Q: What does transition-state theory on r²SCAN+rVV10 give for bis(ethylcyclopentadienyl)ruthenium adsorbed on a full inhibitor layer of 1,2-ethanedithiol (bound by ethanedithiol → C2H5S2* + ½ H2; 3.4 per nm²) on pristine TiN(100) (lateral cell area: 1.78 nm²) (remark: not checked against measurements; the reference layer relaxed to a lower form; with estimated vibrations)?
A: The Arrhenius activation energy of molecular desorption (250 °C) is 0.76 eV, the log10 of the prefactor of molecular desorption in s⁻¹ (250 °C) is 18.2, the log10 of the rate constant of molecular desorption in s⁻¹ (150 °C) is 9.2, the log10 of the rate constant of molecular desorption in s⁻¹ (250 °C) is 11.0 and the log10 of the rate constant of molecular desorption in s⁻¹ (350 °C) is 12.1.

Q: What does transition-state theory on ωB97M-V//r²SCAN+rVV10 give for tetrakis(dimethylamido)hafnium adsorbed on a full inhibitor layer of CF3C2H4SH (bound by CF3C2H4SH + OH* → C3H4SF3* + H2O; 3.3 per nm²) on amorphous HfO2 with 6.7 OH per nm² (1.19 nm² cell) (remark: not checked against measurements; one patch of a glass that a learned potential made; with estimated vibrations)?
A: The Arrhenius activation energy of molecular desorption (250 °C) is 0.78 eV, the log10 of the rate constant of molecular desorption in s⁻¹ (150 °C) is 9.8, the log10 of the rate constant of molecular desorption in s⁻¹ (250 °C) is 11.6 and the log10 of the rate constant of molecular desorption in s⁻¹ (350 °C) is 12.8.

Task: estimate the r²SCAN+rVV10 result for triisobutylaluminium adsorbed on a full inhibitor layer of (dimethylamino)trimethylsilane (bound by SiMe3(NMe2) → SiC5H14N* + ½ H2; 2.0 per nm²), less one molecule per cell, on bare W(110) surface (lateral cell area: 1.48 nm²) (remark: not checked against measurements).
Answer: molecular adsorption energy (negative if bound) -2.02 eV

Q: What does transition-state theory on HSE06-D3(BJ)//r²SCAN+rVV10 give for bis(cyclopentadienyl)ruthenium adsorbed on (101) surface of α-cristobalite SiO2 with an areal chlorine density of 4.9 nm⁻² (lateral cell area: 1.63 nm²) (remark: not checked against measurements)?
A: The Arrhenius activation energy of molecular desorption (250 °C) is 0.43 eV, the log10 of the rate constant of molecular desorption in s⁻¹ (150 °C) is 11.1, the log10 of the rate constant of molecular desorption in s⁻¹ (250 °C) is 12.1 and the log10 of the rate constant of molecular desorption in s⁻¹ (350 °C) is 12.8.